orthorhombic La$_{4}$Ni$_{3}$O$_{10}$ in Cmce; LDA; magnetic moment 0.00 Bohr magnetons per atom
zinc-blende AsIn, r2SCAN+rVV10 optimized structure; QSGW; computed direct gap E$_{g}$^dir 0.54 eV; vs observed: band gap = 0.35 eV (zincblende, 298 K, direct)
B32 InLi; revPBE+D3; bulk modulus 42 GPa; vs observed: bulk modulus = 39 GPa (NaTl type)
CCr$_{2}$Ge MAX phase; r2SCAN+D3; formation enthalpy -0.06 eV atom⁻¹
BCMo$_{2}$ in Cmcm; r2SCAN+D3; C$_{33}$ 603 GPa; C$_{44}$ 184 GPa; C$_{66}$ 189 GPa
skutterudite As$_{3}$Co in Im$\bar{3}$; r²SCAN; bulk modulus 124 GPa; vs observed: bulk modulus = 101 GPa (skutterudite)
rutile-type F$_{2}$Ni; r2SCAN+D3; local spin moment on Ni 1.70 μ_B; vs observed: ordered moment = 2 μB (tetragonal, for Ni, 23 K)
CeO$_{4}$V in I4$_{1}$/amd; r2SCANh; C$_{33}$ 306 GPa; C$_{44}$ 40.1 GPa; C$_{66}$ 8.1 GPa
BaNd$_{2}$O$_{10}$Ti$_{3}$ in P2$_{1}$/m; BLYP; unit-cell parameter a 7.837 Å; length of lattice vector b 7.729 Å; length of lattice vector c 14.754 Å; ∠(a, c) 97.53 deg
CuP$_{2}$ in P2$_{1}$/c; OFR2; computed direct gap E$_{g}$^dir 0.92 eV
MgNi3C in Pm-3m; r²SCAN; magnetic moment 0.11 Bohr magnetons per atom
CoO$_{6}$Ta$_{2}$ in P4$_{2}$/mnm; r2SCAN+U; local spin moment on Co 2.63 μ_B